Calculated properties

- Ca2SnS3 (Immm): DFT-r2SCAN mean Bader atomic volume of calcium 13.5 Å³, mean Bader atomic volume of tin 22.2 Å³, mean Bader atomic volume of sulfur 31.2 Å³
- SrNiF4 (Cmc21): r2SCAN+U conduction-band effective mass along a 5.8 m_0, effective electron mass in the c direction 24 m_0
- GaAsO4·H2O (C2/c): r2SCAN shifted to the HSE06 gap principal refractive index at 589 nm (axis inclined 43° to c) 1.71, n_b(589 nm) 1.72, index of refraction at 19° to the a-axis for a wavelength of 589 nm 1.78
- Zr4IrAg (P4/mmm): DFT-r2SCAN Zr-4d N(E_F) per eV per Zr atom 0.52, Ir-5d N(E_F) per eV per Ir atom 0.77, Ag-4d N(E_F) per eV per Ag atom 0.053